vapor-phase conversion of RuF5 and SiH2I2 into RuF4I and SiH2FI by exchange of ligands | r²SCAN-D4 on a saddle from the learned potential OrbMol-v2 (remark: not checked against measurements; DFT didn't confirm this saddle) | transition-state electronic energy relative to the separated reactants (quartet path, step 2 of 3) -23.4 kJ/mol
first transition state in the aqueous oxidation of the Si-Si bond of Si(OH)3-Si(SiH3)3 (a cluster model of silicon) by H2O2, 3 further explicit waters, etchant at 1 mol/L, multistep oxidation; at this point: Si-O forms and H transfer | B3LYP-D4/C-PCM | Si-Si bond distance (bond to the leaving group) 2.356 angstrom | imaginary frequency (absolute value) 304 1/cm | forming Si–O bond distance 1.973 angstrom | ∠(forming bond, bond to LG) 88 degrees